DFT results

Q: What does evGW0@r²SCAN give for an As dopant on a Cu site in orthorhombic Cu2 Se4 Si1 Zn1 (#31) (1 of 8 replaced)?
A: The calculated width of the largest electronic gap close to E$_F$ is 1.387 eV and the calculated HOMO-LUMO gap is 1.387 eV.
Measurements on undoped Cu2 Se4 Si1 Zn1 (wurtz-stannite, Pmn21) find a band gap of 2.2 eV (300 K, indirect).

Task: estimate the MS1 result for a neutral Cr vacancy in ZrCr2Al4 (I4/mmm) (28-atom cell) (remark: doubtful: the cells may differ in a second way, such as a distortion that only some of them made, so their differences needn't come from the stated change).
Answer: density of electronic states g(E) within roughly 0.4 eV on either side of the Fermi level 0.523 states/eV per atom

Q: What does DFT (r2SCAN) give for the trigonal C4 Si1 Ta2 Ti1 (11$\bar{2}$0) surface (#156) (slab thickness = 6.5 Å)?
A: The vacuum work function is 3.8 eV.

Q: What does r²SCAN+SOC give for the cubic Au1 Mg1 Pd1 Zn1 (110) surface (#216) (slab thickness = 11.1 Å)?
A: The surface energy γ is 1.1 J/m2.

Q: What does DFT (r2SCAN) give for the orthorhombic Co2 La1 Y1 (010) surface (#38) (slab thickness = 10.0 Å)?
A: The density of electronic states g(E) within roughly 0.2 eV on either side of the Fermi level is 0.910 states/eV per atom.

Task: estimate the BLYP result for a (001) slab of Mg2 O3 Zn1 (around 13 Å thick, {100} surface in the parent cubic setting, substitutional Cd on the outermost Zn sites).
Answer: ionisation energy 2.7 eV

Q: What does DFT (PBEsol) give for tetragonal Ge1 La1 Ni2 Sb1 (#129)?
A: The a-axis lattice constant is 4.279 Å, the c is 9.860 Å, the volumetric mass density is 8.289 g cm⁻³, the mean nearest-neighbour (NN) spacing is 2.602 Å and the mean nearest-neighbour (NN) distance of lanthanum for a coordination number of 17 is 3.282 Å.

Task: estimate the hybrid DFT (HSE06) result for a La dopant on a Nb site in ferroelectric LiNbO$_3$ (1 of 8 replaced).
Answer: a-axis lattice constant 5.205 Å, c 14.16 Å, ⟨d⟩ from the doped site to its 6 NNs 2.342 Å and lattice volume change on a per-atom basis 4.849 %

Q: What does DFT (r2SCAN) give for monoclinic Cs2 H1 Pb1 Sb1 (#11)?
A: The directionally averaged hole effective mass (harmonic mean) is 0.644 m0.

Task: estimate the SevenNet-0 (machine-learned potential) result for a neutral native Cr interstitial in monoclinic Cl4 Cr1 Li2 (#15) (relative to the pure elements, supercell of 28 atoms) (remark: not the ground state).
Answer: E$_f$ 1.7 eV

Task: estimate the N12 result for an Au dopant on an In site in orthorhombic In1 Mg5 Zn2 (#69) (1 of 4 replaced) (remark: doubtful: it includes the strain energy of another functional's geometry).
Answer: energy of substitution -1.1 eV

Task: estimate the DFT (r2SCAN) result for trigonal Nd2 O2 S1 (#164) (remark: doubtful: the cell isn't fully relaxed).
Answer: maximum atom-resolved spin moment 2.674 μ_B

Q: What does MACE-MPA-0 (machine-learned potential) give for a neutral Nb-on-Sn antisite (10-fold site) in NbSn5 (Pmma) (24-atom cell, Sn-rich) (remark: doubtful: it relaxed to a cell whose proportions differ from the given one's by over 8%)?
A: The E$_f$ is -0.1 eV.

Q: What does DFT (r2SCAN) give for Hf2PtSi3 (Fmmm)?
A: The volumetric mass density is 10.61 g cm⁻³, the mean nearest-neighbour (NN) spacing is 2.477 Å, the a-axis lattice constant is 7.402 Å, the b-axis length is 7.910 Å, the c is 13.61 Å and the mean nearest-neighbour (NN) distance of platinum for a coordination number of 3 is 2.282 Å.

Task: estimate the DFT (r2SCAN) result for a Sn dopant on an Al site (4-fold site) in hexagonal Al5 Ba5 In1 (#187) (1 of 15 replaced).
Answer: a-axis lattice constant 6.098 Å, ⟨d⟩ from the doped site to its 4 NNs 2.870 Å and lattice volume change on a per-atom basis 0.526 %

Q: What does SevenNet-l3i5 (machine-learned potential) give for a Pb dopant on an In site (site 2 of 2) in monoclinic B1 Ga4 In2 P7 (#8) (1 of 4 replaced)?
A: The energy of substitution is 1.1 eV.

Task: estimate the r²SCAN+D4+SOC result for BaLaBi (I4/mmm).
Answer: density of electronic states g(E) within roughly 0.2 eV on either side of the Fermi level 1.091 states/eV per atom

Q: What does PET-OMAD-S (machine-learned potential) give for a neutral Al antisite on the Ga site (site 1 of 5) in monoclinic Al2 Ga5 In1 P8 (#6) (relative to the pure elements, supercell of 32 atoms)?
A: The E$_f$ is -0.3 eV.

Q: What does GAM give for monoclinic Al3 As4 B1 (#8)?
A: The atomic volume is 21 A^3/atom.

Task: estimate the DFT (r2SCAN) result for monoclinic Ir1 O8 Rh1 Sr2 (#5).
Answer: volumetric mass density 5.615 g cm⁻³, mean nearest-neighbour (NN) spacing 1.985 Å, a-axis lattice constant 5.414 Å, c 4.973 Å, lattice angle β of the conventional cell 92.46 deg and mean nearest-neighbour (NN) distance of rhodium for a coordination number of 6 1.936 Å

Q: What does hybrid DFT (HSE06) give for the cubic Ce1 Cl6 Cs2 (111) surface (#225) (slab thickness = 6.1 Å)?
A: The calculated direct gap E$_g$,dir is 3.541 eV.

Q: What does hybrid DFT (HSE06) give for a B dopant on a Si site in monoclinic O5 Si1 W1 (#15) (1 of 4 replaced)?
A: The calculated width of the largest electronic gap close to E$_F$ is 3.201 eV, the calculated HOMO-LUMO gap is 0.262 eV, the total magnetic moment per cell is 1 μ_B and the maximum atom-resolved spin moment is 0.399 μ_B.

Task: estimate the DFT (r2SCAN) result for tetragonal Fr1 Hg1 Li1 Se2 (#119).
Answer: electron effective mass 0.15 m0

Q: What does BLYP give for the orthorhombic Mg5 Sn2 (110) surface (#72) (slab thickness = 13.1 Å)?
A: The calculated energy gap is 0.0 eV.

Task: estimate the mBEEF result for orthorhombic Ge5 Sc10 Ta1 (#38) (middle one of the dopant pairs).
Answer: density of electronic states g(E) within roughly 0.4 eV on either side of the Fermi level 0.757 states/eV per atom

Task: estimate the PET-MAD-S 1.6 (machine-learned potential) result for rhombohedral At5 K4 Na1 (#166).
Answer: atomic volume 47 A^3/atom

Q: What does HSE12s give for rhombohedral Ba2 Cu1 Pt1 Zn6 (#166)?
A: The density of electronic states g(E) within roughly 0.2 eV on either side of the Fermi level is 0.484 states/eV per atom.

Task: estimate the HSEsol result for rhombohedral Al2 As7 Ga4 In1 (#160).
Answer: calculated width of the largest electronic gap close to E$_F$ 0.950 eV and calculated HOMO-LUMO gap 0.950 eV

Q: What does hybrid DFT (HSE06) give for a neutral vacant Pt site in orthorhombic O3 Pt1 Sr1 (#63) (relative to the pure elements, supercell of 30 atoms) (remark: doubtful: it includes the strain energy of another functional's geometry)?
A: The E$_f$ is 5.8 eV.

Task: estimate the DFT (r2SCAN) result for a Zn dopant on a Ta site in B1 TaC (1 of 27 replaced).
Answer: density of electronic states g(E) within roughly 0.4 eV on either side of the Fermi level 0.278 states/eV per atom

Task: estimate the DFT (r2SCAN) result for orthorhombic Ag4 In1 Pd2 Sb1 (#71).
Answer: volumetric mass density 10.12 g cm⁻³, mean nearest-neighbour (NN) spacing 2.811 Å, a-axis lattice constant 4.858 Å, b-axis length 4.875 Å, c 12.21 Å and mean nearest-neighbour (NN) distance of silver for a coordination number of 10 2.913 Å

Q: What does EV93 give for a F dopant on an O site in tetragonal Ca1 O4 W1 (#141) (1 of 24 replaced) (remark: doubtful: differences from other cells or methods may come from unequal k-meshes, smearings or other settings)?
A: The maximum atom-resolved spin moment is 0.634 μ_B.